Task: estimate the HSE06 hybrid DFT result for the O 1s core level of Ag2CO3 (P21/m).
Answer: core-level binding energy referenced to the VBM 529.44 eV

Task: estimate the HSE06 hybrid DFT result for the Ag 3d5/2 core level of monoclinic HgAg4Ge2S7 (Cc).
Answer: core-level binding energy referenced to the VBM 364.80 eV